When bis(ethylbenzene)molybdenum adsorbed on amorphous Si$_{3}$N$_{4}$ with surface densities of 4.3 NH$_{2}$ and 4.3 NH per nm² (1.16 nm² cell, gas at 10 Pa) is calculated with transition-state theory on optB88-vdW//r2SCAN+rVV10 (remark: not checked against measurements; a structure isn't fully relaxed; crowded by its periodic images; one patch of a glass that a learned potential made; the slab has a lower form), the common logarithm of the fraction of sites occupied by the intact molecule at equilibrium at 250 °C, disregarding reactions is -3.0.
We ran transition-state theory on optB88-vdW//r2SCAN+rVV10 on bis(ethylcyclopentadienyl)ruthenium adsorbed on a full inhibitor layer of hexamethyldisilazane (bound by SiMe3(NHSiMe3) + H* → SiC3H9* + SiC3H11N; 2.8 per nm²) on a-SiO$_{2}$ with an OH site density of 4.1 sites/nm² (1.45 nm² cell, gas at 10 Pa) (remark: not checked against measurements; one patch of a glass that a learned potential made; the slab has a lower form; with estimated vibrations) and found that its common logarithm of the fraction of sites occupied by the intact molecule at equilibrium at 250 °C, disregarding reactions is -7.4.
When H2O adsorbed on a full inhibitor layer of hexanethiol (bound by HexSH → C6H13S* + ½ H2; 6.1 per nm²) on bare W(110) (1.48 nm² cell, gas at 10 Pa) is calculated with transition-state theory on optB88-vdW//r2SCAN+rVV10 (remark: r2SCAN+rVV10 missed its lab check on layers' densities and losses; includes a rearrangement of the surface; the reference surface relaxed to a lower form), the common logarithm of the fraction of sites occupied by the intact molecule at equilibrium at 250 °C, disregarding reactions is -11.2.
When dimethylbis(methylcyclopentadienyl)hafnium adsorbed on a full inhibitor layer of acetic acid (bound by AcOH + OH* → C2H3O2* + H2O; 6.7 per nm²), less one molecule per cell, on a-HfO$_{2}$ with an OH site density of 6.7 sites/nm² (1.19 nm² cell, gas at 10 Pa) is calculated with transition-state theory on rev-vdW-DF2//r2SCAN+rVV10 (remark: not checked against measurements; one patch of a glass that a learned potential made; with estimated vibrations), the common logarithm of the fraction of sites occupied by the intact molecule at equilibrium at 250 °C, disregarding reactions is -8.7.
When triethylaluminium adsorbed on a full inhibitor layer of aniline (bound by aniline → C6H6N* + ½ H2; 2.6 per nm²), less one molecule per cell, on bare Mo(110) slab (1.54 nm² cell, gas at 10 Pa) is calculated with transition-state theory on optB88-vdW//r2SCAN+rVV10 (remark: not checked against measurements; with estimated vibrations), the common logarithm of the fraction of sites occupied by the intact molecule at equilibrium at 250 °C, disregarding reactions is 0.0.
We ran transition-state theory on HSE06-D3(BJ)//r2SCAN+rVV10 on HfCl4 adsorbed on a full inhibitor layer of (dimethylamino)trimethylsilane (bound by SiMe3(NMe2) + H* → SiC3H9* + C2H7N; 2.7 per nm²), less one molecule per cell, on a-Al$_{2}$O$_{3}$ with an OH site density of 7.2 sites/nm² (1.11 nm² cell, gas at 10 Pa) (remark: not checked against measurements; one patch of a glass that a learned potential made; the slab has a lower form; with estimated vibrations) and found that its common logarithm of the fraction of sites occupied by the intact molecule at equilibrium at 250 °C, disregarding reactions is 0.0.
When (1-ethyl-1,4-cyclohexadiene)(ethylbenzene)ruthenium adsorbed on a full inhibitor layer of butanethiol (bound by BuSH → C4H9S* + ½ H2; 5.6 per nm²) on clean TiN(100) (1.78 nm² cell, gas at 10 Pa) is calculated with transition-state theory on rev-vdW-DF2//r2SCAN+rVV10 (remark: not checked against measurements; the reference layer relaxed to a lower form; with estimated vibrations), the common logarithm of the fraction of sites occupied by the intact molecule at equilibrium at 250 °C, disregarding reactions is -11.5.
We ran transition-state theory on rev-vdW-DF2//r2SCAN+rVV10 on tetrakis(dimethylamido)hafnium adsorbed on a full inhibitor layer of hexafluoroacetylacetone (enol) (bound by Hhfac → C5HO2F6* + ½ H2; 2.7 per nm²), less one molecule per cell, on bare Cu(111) slab (1.48 nm² cell, gas at 10 Pa) (remark: not checked against measurements; the inhibitors move aside, over an unknown barrier; with estimated vibrations) and found that its common logarithm of the fraction of sites occupied by the intact molecule at equilibrium at 250 °C, disregarding reactions is -7.8.
We ran transition-state theory on optB88-vdW//r2SCAN+rVV10 on bis(ethylcyclopentadienyl)ruthenium adsorbed on a full inhibitor layer of isopropanol (bound by iPrOH → C3H7O* + ½ H2; 3.8 per nm²) on bare Ru(0001) slab (1.57 nm² cell, gas at 10 Pa) (remark: not checked against measurements; with estimated vibrations) and found that its common logarithm of the fraction of sites occupied by the intact molecule at equilibrium at 250 °C, disregarding reactions is -7.5.